Computed values

Within PBE+U, Cs2Mn3HfF12 in R-3m, no. 166 is found to have a cell parameter a of 7.747 angstrom and a c lattice constant of 19.97 angstrom.